Crystal & Symmetry & System & Method & Remark & ΔH_f [eV per atom] \\
\hline
Al3NPAs & P3m1 & - & PBE+D3 & - & -0.50 \\
PdNi & R-3m & - & optB88-vdW & doubtful: it includes the strain energy of another functional's geometry & 0.08 \\
Ta3Nb5N8 & Pm & - & PET-OMAD-S (machine-learned potential) & - & -1.32 \\
Hf2ZrSe5Te & Cm & - & optB88-vdW & - & -1.36 \\
BiSb & Fm-3m & - & PET-MAD-S 1.6 (machine-learned potential) & - & 0.05 \\
Nb2SeTe3 & - & atomically thin sheet & PET-MAD-S 1.6 (machine-learned potential) & - & -0.64 \\
MnFe2Ni3 & Pmma & - & PBE & - & -0.03 \\
Mg2Zn5O7 & R3m & - & vdW-DF-cx & - & -2.02 \\